Simulation summary

* Ca5Al4 (space group C2/m): HSE density of electronic states g(E) within roughly 0.4 eV on either side of the Fermi level 0.544 states/eV per atom